Mg diffusion along the Σ17 (410)[001] symmetric tilt grain boundary in fcc Cu by DFT-PBEsol (remark: the same calculation in r2SCAN missed its lab check) → migration barrier of the pair of substitutional Mg and a vacancy on Cu sites (along [001]) 1.33 eV, migration barrier of the pair of substitutional Mg and a vacancy on Cu sites (along [1-40]) 1.85 eV